First-principles data

r²SCAN-D4//ωB97X-D3(BJ) run on gas-phase dissociation InH(OMe)2 → InH(OMe) + OCH3 (remark: not checked against measurements) finished: BDE(0 K) = 2.85 eV
ωB97M-V//ωB97X-D3(BJ) run on Mo(C₆H₆)(CO)₂ → Mo(C₆H₆)(CO) + CO (gas phase) (remark: not checked against measurements; far from the other functionals) finished: BDE(0 K) = 1.86 eV
PBE0-D3(BJ)//ωB97X-D3(BJ) run on the gas-phase dissociation SiF3(OSiH3) → SiF3 + SiH3O (remark: not checked against measurements) finished: BDE(0 K) = 5.90 eV
ωB97M-V//ωB97X-D3(BJ) run on WHCl₄ + H channel of gas-phase WH₂Cl₄ dissociation (remark: not checked against measurements) finished: BDE(0 K) = 1.87 eV
CCSD(T)//ωB97X-D3(BJ) run on gas-phase dissociation SiH(NHMe) → SiH + NHMe (remark: not checked against measurements) finished: BDE(0 K) = 4.32 eV
ωB97M-V//ωB97X-D3(BJ) run on TaCl₃ + Cl channel of gas-phase TaCl₄ dissociation (remark: not checked against measurements; a ground state's spin is unsure; spin-contaminated) finished: BDE(0 K) = 4.27 eV
PBE0-D3(BJ)//ωB97X-D3(BJ) run on reaction VBr(g) → V(g) + Br(g) (remark: not checked against measurements; includes a large, rough spin-orbit shift; a ground state's spin is unsure) finished: BDE(0 K) = 4.09 eV
B2GP-PLYP-D3(BJ)//ωB97X-D3(BJ) run on the gas-phase dissociation n-C6H14 → CH3CHCH2CH2CH2CH3 + H, parent molecule: hexane (remark: not checked against measurements) finished: BDE(0 K) = 4.08 eV